Calculated properties

crystal; symmetry; case; functional; remark; result
AlInZnS4; R3m; -; PET-MAD-S 1.6 (machine-learned potential); -; bulk modulus 81 GPa
Ir3CoHf4Sb4; P-43m; Sn_Sb, sublattice concentration 1/8; rev-vdW-DF2; doubtful: it includes the strain energy of another functional's geometry; substitution energy 0.69 eV
BiSbSeTe2; -; I_Te (site 2 of 4) in a sheet, sublattice concentration 1/8; GGA-PBE; doubtful; "net spin moment of the cell 0.298 μB; largest spin moment on one atom 0.018 μB"
CSi3; R3m; -; GGA-PBE; doubtful: it includes the strain energy of another functional's geometry; energy of formation 0.30 eV/atom
ordered AlP0.5Sb0.125As0.375; R3m; -; SCAN; doubtful: it includes the strain energy of another functional's geometry; energy of mixing from Al2PAs and Al2PSb in the R3m structure 10.28 meV/atom
In2SeS; R3m; -; PBE+D3(BJ); -; "lattice constant a 3.967 Å; lattice constant c 24.47 Å; density 5.090 g/cm³; mean distance to the nearest neighbour 2.599 Å; mean distance from Se to its 3 nearest neighbours 2.641 Å; mean distance from S to its 3 nearest neighbours 2.556 Å"
In6Te3Se2S; -; 2D sheet; r2SCAN meta-GGA; -; "mean distance to the nearest neighbour 2.686 Å; height between the outermost atoms 5.827 Å; lattice constant a 4.168 Å; lattice constant b 21.50 Å; mean distance from Se to its 3 nearest neighbours 2.669 Å; mean distance from S to its 3 nearest neighbours 2.560 Å"
TaHf2S5Se; Cm; 2D sheet, 2-layer-thick film; DFT-LDA; doubtful; work function 5.40 eV